{"compound": "hexagonal tantalum(III) nitride", "space_group": "P-62m", "system": "Fe_N center, Δμ_i ≤ 0 and vacancy E_f ≥ 0 as the only bounds on the rich limits, no limits from other compounds", "method": "RPBE on r2SCAN geometries", "remark": "not checked against measurements; may not be converged with the cell's size", "dissolution energy of Fe from bulk Fe (Ta-rich) [eV]": 3.71, "dissolution energy of Fe from bulk Fe (N-rich) [eV]": 5.68}
{"compound": "β-trisilicon tetranitride", "system": "C_Si-Ti_Si pair, charge +1, spin 1/2, about C1 symmetry, nucleus: N with 2 Si at 1.72 Å and 1 Ti at 1.88 Å, 2.77 Å from the atom with the most spin", "method": "r2SCAN on HSE06 geometries", "¹⁴N quadrupole coupling constant e²qQ/h [MHz]": 0.78, "net unpaired spin inside the atomic Voronoi polyhedron [electrons]": 0.085}
{"compound": "clean InSb(110)", "system": "reaction Sb(CH3)3(g) → Sb(CH3)2* + CH3* (dissociative adsorption; Sb(CH3)2 goes to the Sb atom and CH3 to the In atom) at two bonded surface atoms (bare In and bare Sb), 1.80 nm² cell", "method": "rev-vdW-DF2//r2SCAN+rVV10", "remark": "r2SCAN+rVV10 missed its lab check on barriers", "activation energy with respect to the adsorbed reactant [eV]": 1.60, "TS energy vs. separated reactants [eV]": 0.82, "barrier for the reverse reaction [eV]": 1.51}
{"compound": "hydroxylated monoclinic HfO2(001) surface (7.6 bridging OH/nm²)", "system": "C atom (in C8H25N4Sn; bonded to 3 H and N; one of 8 alike) of reacted Sn(NMe2)4 (turned into C8H25N4Sn (with H from the slab, on Hf and O)), coverage = 0.95/nm2", "method": "r2SCAN ΔSCF on r2SCAN+rVV10 geometries", "remark": "not checked against measurements; other products may be lower", "ΔE_B(C 1s) vs. gas-phase Sn[N(CH3)2]4 (C bonded to 3 H and N) [eV]": -0.04, "C 1s XPS binding energy shift due to initial-state effects, relative to C attached to 3 H and N in tetrakis(dimethylamino)tin (TDMASn) vapor [eV]": 0.84, "final-state (screening) part of the C 1s shift relative to C bonded to 3 H and N in gaseous Sn(NMe2)4 [eV]": -0.88}
{"compound": "amorphous indium-gallium oxide (1:5 In:Ga)", "system": "O atom (bonded to 4 Ga; 2.67 Å from the defect) at interstitial H (charge +1; as a hydroxyl; nearest metals Ga at 2.3 Å, Ga at 2.6 Å, Ga at 2.8 Å, Ga at 2.8 Å and Ga at 2.8 Å)", "method": "HSE06 on r2SCAN geometries", "remark": "such values missed their lab check; a learned potential made the glass", "¹⁷O quadrupolar coupling constant C_Q [MHz]": 2.30}
{"compound": "α-aluminum(III) oxide", "space_group": "R-3c", "system": "Nb_Al center, total spin moment of 0 μB in the +2 charge state and 1 μB in the +1 charge state", "method": "r2SCAN", "remark": "such values missed their lab check", "ΔE_rel at q = +2, initial geometry q = +1 [eV]": 1.16, "S (q = +2, from the q = +1 geometry)": 14, "effective phonon energy ħΩ in charge state +2, along the +2/+1 configuration coordinate [meV]": 71, "ΔE_rel at q = +1, initial geometry q = +2 [eV]": 1.19, "S (q = +1, from the q = +2 geometry)": 15, "effective phonon energy ħΩ in charge state +1, along the +2/+1 configuration coordinate [meV]": 71}
{"compound": "amorphous oxide with a metal composition of In:Ga:Zn = 2:1:2", "system": "O atom (of a hydroxyl; neighbours Ga at 1.82 Å (which has 4 O), Zn at 1.99 Å (4 O); H at 1.000 Å; 1.0 Å from the defect) at interstitial H (charge -1; as a hydroxyl; nearest metals Ga at 2.3 Å, Zn at 2.4 Å, In at 2.9 Å, Zn at 3.1 Å and In at 3.3 Å)", "method": "HSE06 ΔSCF on r2SCAN geometries", "remark": "a learned potential made the glass; the structure isn't a minimum in HSE06; metals trap two of the electrons, and in HSE06 such forms are almost never as stable as charge +1; includes a lasting rearrangement of the glass; without the cell's charged background, about 0.2 eV higher per unit of positive charge", "O 1s core-level binding energy shift relative to the O average in the defect-free film [eV]": 1.23}
{"compound": "pristine Ru(0001)", "system": "band of the umbrella of CH3 bonded to Pt (the lower in wavenumber of 2 such; 2 modes per cell) at the reacting site after the step Pt(MeCp)Me3 → C9H15Pt* + H* (Pt(MeCp)Me3 dissociates at a C-H bond of the ring's methyl), simulation cell of 1.0 nm²", "method": "r2SCAN+rVV10", "remark": "such values missed their lab check in r2SCAN+rVV10; the product may have lower forms", "intensity-weighted centroid of the harmonic frequencies [cm⁻¹]": 1239, "harmonic band position after H → D exchange [cm⁻¹]": 950}
{"compound": "amorphous oxide with a metal composition of In:Ga:Zn = 10:1:1", "system": "O atom (bonded to 2 In and 1 Ga; 2.77 Å from the defect) at an O vacancy holding two H (charge +2; as one H on metal and a hydroxyl; the missing O was bonded to 2 In and 1 Ga; nearest metals Ga at 1.8 Å, In at 2.0 Å, In at 2.3 Å, In at 3.2 Å and In at 3.5 Å)", "method": "LAK on r2SCAN geometries", "remark": "such values missed their lab check; a learned potential made the glass", "¹⁷O quadrupolar coupling constant C_Q [MHz]": 4.42}
{"compound": "Al2Sc", "space_group": "Fd-3m", "system": "interstitial C next to a vacancy of Sc", "method": "PBEsol", "remark": "not checked against measurements; a host atom left its site as it relaxed; only metastable, as the same atoms are lower as a pair", "ΔE_f relative to the most stable C site (Al-rich limit set by E_f = 0 for a native defect) [eV]": 1.17, "ΔE_f relative to the most stable C site (Sc-rich limit set by E_f = 0 for a native defect) [eV]": 3.07, "E_f − E_f,min for C sites at mid-range chemical potentials [eV]": 2.12}
{"compound": "amorphous gallium-zinc oxide (1:1 Ga:Zn)", "system": "Ga atom (neighbours O at 1.81, 1.82, 1.83 and 1.88 Å; nearest metal Zn at 3.12 Å; 2.46 Å from the defect) at interstitial H (charge +1; as a hydroxyl; nearest metals Zn at 2.5 Å, Ga at 2.5 Å, Ga at 2.5 Å, Ga at 2.6 Å and Zn at 2.8 Å)", "method": "HSE06 on r2SCAN geometries", "remark": "such values missed their lab check; a learned potential made the glass; includes a lasting rearrangement of the glass", "gallium-71 quadrupolar coupling C_Q [MHz]": -8.6, "η_Q": 0.59}
{"compound": "amorphous As2Se3 network", "system": "reaction As-Se + HF → As-F + H-Se of one molecule with one As-Se bond, for one representative 2.41 Å As–Se bond, attacked As coordinated by 3 Se, leaving Se by 2 As, As–Se–As angle 94°", "method": "PBE0-D3(BJ) on r2SCAN+rVV10 geometries", "remark": "a learned potential made the glass", "calculated band gap at Γ of the host cell before the molecule is added [eV]": 2.62, "calculated Γ-point band gap of the supercell in the pre-reaction complex [eV]": 2.60, "calculated HOMO–LUMO gap of the product cell at Γ [eV]": 2.60}
{"compound": "elementary step HCOOH* → COOH* + H* on CH2CHCH2-covered Rh(211) with 2.8 preadsorbed CH2CHCH2 per nm²", "system": "A = 1.07 nm²", "method": "r2SCAN+rVV10//rev-vdW-DF2", "remark": "not checked against measurements; the slab's lower magnetic state isn't used", "reaction energy at infinite separation of the adsorbed species [eV]": -0.80}
{"compound": "α-cristobalite SiO2(101) with a single-silanol density of 4.9 nm⁻²", "system": "band of the Si-O stretch of OH bonded to Si (mixed with the bend of OH bonded to Si; motion of the slab's own bonds; 6 modes per cell) at the reacting site before the step Mo(CO)6 → Mo(CO)5* + CO, simulation cell of 1.6 nm²", "method": "PBEsol", "d_avg of the bonds involved in the stretching mode [Å]": 1.641}
{"compound": "C interstitial near the Al2O3/4H-SiC(0001) interface", "system": "amorphous Al2O3 on 4H-SiC(000-1) (C face), interface no. 2, 1.7 Å from the interface into the Al2O3, coordinated by 1 Al + 2 O at q = 0 and by 2 Al + 1 O at q = -4", "method": "HSE06", "remark": "one site in one model; the glass itself may hold the carrier; includes a wider rearrangement of the stack; involves a charge that breaks a bond of the interface's own; the defect moves or rebonds away from this site; not converged with the cell's size; this method missed its lab check", "(-2/-4) charge transition level above the VBM of 4H-SiC [eV]": 2.62, "energy of the 4H-SiC CBM above the -2/-4 transition level [eV]": 0.51, "(-2/-4) charge transition level above the VBM of amorphous Al2O3 [eV]": 4.92, "E_C − E_t (-2/-4, a-Al2O3) [eV]": 0.52}
{"compound": "zinc monoxide", "system": "Ag_Zn-H_i pair, charge +1, spin 1/2, about Cs symmetry, nucleus: Zn with 4 O at 1.94 to 2.01 Å, 3.03 Å from the atom with the most spin, mean of 2 alike", "method": "r2SCAN on HSE06 geometries", "remark": "sensitive to the k-mesh; the isotropic part lacks core polarization", "isotropic part of the zinc-67 hyperfine coupling [MHz]": -7.83, "b(⁶⁷Zn) (hyperfine convention A∥ = a + 2b) [MHz]": 1.27}
{"compound": "amorphous gallium-zinc oxide (1:5 Ga:Zn)", "system": "Zn atom (neighbours O at 1.93, 1.99 and 2.13 Å; H at 1.61 Å; nearest metal Ga at 2.69 Å; 1.61 Å from the defect) at an O vacancy holding one H (charge -1; as H on metal; the missing O was bonded to 1 Ga and 3 Zn; nearest metals Ga at 1.6 Å, Zn at 1.8 Å, Zn at 2.1 Å, Zn at 2.7 Å and Ga at 3.2 Å)", "method": "r2SCAN ΔSCF", "remark": "not checked against measurements; a learned potential made the glass; metals trap two of the electrons, and in HSE06 such forms are almost never as stable as charge +1; without the cell's charged background, about 0.2 eV higher per unit of positive charge", "Zn 2p core-level binding energy shift relative to the Zn average in the defect-free film [eV]": 0.38}
{"compound": "cubic boron nitride", "space_group": "F-43m", "system": "N recoil, PKA bonded to 4 B, 184-atom supercell, T = 0 K, recoil about 3° off [-1-1-1] and 3° from the direction to a bonded neighbor, impact parameter 0.1 Å with the B atom 1.6 Å ahead, single trajectory at a PKA energy of 97.2 eV", "method": "r2SCAN molecular dynamics", "final number of boron vacancies (V_B)": 1, "final number of nitrogen vacancies (V_N)": 0.00, "total number of atoms left in interstitial, off-lattice or antisite positions": 3, "like-atom replacement count": 0.00, "final PKA displacement [Å]": 0.1}
{"compound": "wurtzite beryllium monoxide", "system": "Cr_i center, in the lowest-energy configuration along its migration path", "method": "HSE06", "remark": "a rival form or path lies close; not checked against measurements", "relaxation volume ΔV_rel of the +3 charge state, Fermi energy at the valence band edge [Å^3]": 18.9, "relaxation volume in charge state +3 with the Fermi level at the conduction band minimum [Å^3]": 42.9}
{"compound": "amorphous In-Ga-Zn oxide (In:Ga:Zn = 3:1:1)", "system": "In atom (bonded to 5 O; 3.37 Å from the defect) at interstitial H (charge -1; as H on metal; nearest metals Ga at 1.8 Å, In at 1.9 Å, Zn at 3.0 Å, In at 3.4 Å and In at 3.4 Å)", "method": "LAK on r2SCAN geometries", "remark": "such values missed their lab check, which had only other elements; a learned potential made the glass; usually not the lowest form at this charge", "¹¹⁵In C_Q [MHz]": -66}
{"compound": "CH3OH adsorbed on Mo(110) precovered with 4.5 N(CH3)2 per nm²", "system": "1.12 nm² cell", "method": "optB88-vdW//rev-vdW-DF2", "remark": "the same calculation in rev-vdW-DF2 missed its lab check on clean surfaces", "adsorption energy (negative values indicate binding) [eV]": -0.38}
{"compound": "amorphous oxide with a metal composition of In:Ga:Zn = 1:2:1", "system": "O atom (bonded to 1 In, 1 Ga and 1 Zn at 1.81 to 2.06 Å), defect-free, melt-quenched sample 5", "method": "HSE06 on r2SCAN geometries", "remark": "such values missed their lab check; a learned potential made the glass", "¹⁷O quadrupolar coupling constant C_Q [MHz]": 5.51}
{"compound": "C diffusion along the Σ9 (114)[1-10] symmetric tilt grain boundary in fcc Cu", "method": "r2SCAN", "remark": "this method missed its lab check", "E_a along [1-10], with any defect formation energy included [eV]": 0.77, "E_a along [22-1], with any defect formation energy included [eV]": 1.41, "activation energy difference relative to bulk diffusion, along the easiest direction [eV]": -0.39, "lowest grain-boundary diffusion activation energy relative to bulk, including the segregation energy [eV]": -0.93}
{"compound": "4H-carborundum", "system": "Ga_Si-V_C pair, 4H polytype, charge +1, on the C site with 4 Si at 1.89 Å and the Si site with 4 C at 1.89 to 1.90 Å, atom: Ga with 3 C at 1.97 Å, part of the defect", "method": "r2SCAN ΔSCF", "remark": "such values missed their lab check, which had only other elements", "ΔE_B(Ga 2p) relative to Ga_Si (q = -1) [eV]": 1.39, "initial-state contribution to the Ga 2p core-level shift relative to substitutional Ga on the Si site in charge state -1 [eV]": 1.52, "Ga 2p XPS shift due to final-state effects (referenced to gallium substituting for silicon in the -1 charge state) [eV]": -0.13}